First-principles data

amorphous Ga2O3, 11 O atoms (those within 4 Å of the defect) at an O vacancy (charge +2; the missing O was bonded to 3 Ga; nearest metals Ga at 2.2 Å, Ga at 2.5 Å, Ga at 2.5 Å, Ga at 3.0 Å and Ga at 3.6 Å); r²SCAN (remark: not checked against measurements; a learned potential made the glass; without the cell's charged background, about 0.2 eV higher per unit of positive charge); mean O 1s binding energy shift in the initial-state approximation, relative to the same atoms without the defect 0.05 eV
amorphous Ga-Zn oxide (Ga:Zn = 2:1), 9 O atoms (those within 4 Å of the defect) at an O vacancy (charge 0; the missing O was bonded to 2 Ga and 1 Zn; nearest metals Zn at 1.6 Å, Ga at 1.7 Å, Ga at 2.4 Å, Ga at 3.1 Å and Ga at 3.2 Å); r²SCAN (remark: not checked against measurements; a learned potential made the glass); mean O 1s binding energy shift in the initial-state approximation, relative to the same atoms without the defect 0.01 eV
amorphous In2O3, 12 O atoms (those within 4 Å of the defect) at an O vacancy (charge +2; the missing O was bonded to 4 In; nearest metals In at 2.2 Å, In at 2.6 Å, In at 2.7 Å, In at 2.8 Å and In at 3.6 Å); r²SCAN (remark: not checked against measurements; a learned potential made the glass; includes a lasting rearrangement of the glass; without the cell's charged background, about 0.2 eV higher per unit of positive charge); mean O 1s binding energy shift in the initial-state approximation, relative to the same atoms without the defect 0.13 eV
amorphous In-Ga-Zn oxide (In:Ga:Zn = 2:1:3), 14 non-hydroxyl O atoms (those within 4 Å of the defect) at two interstitial H from a split H2 (charge 0; as one H on metal and a hydroxyl; the metals nearest to either H are Zn at 1.7 Å, Zn at 1.8 Å, Zn at 2.2 Å, In at 2.6 Å and In at 2.8 Å); r²SCAN (remark: not checked against measurements; a learned potential made the glass); mean O 1s binding energy shift in the initial-state approximation, relative to the same atoms without the defect 0.00 eV